Computed values

adsorbate-free Mo(110), Si atom (bonded to 3 H and N, and to 2 Mo of the surface) of intact adsorbed SiH3(NEt2), at a coverage of 0.89/nm²; r2SCAN+rVV10 (remark: at best metastable, as a reacted form is lower); shortest Si–H bond length: 1.49 Å; longest Si–H bond length: 1.71 Å; d(Si–N): 1.85 Å; silicon–molybdenum bond distance to the surface: 2.54 Å; height h above the top non-H atom of the adsorbate-free slab: 2.0 Å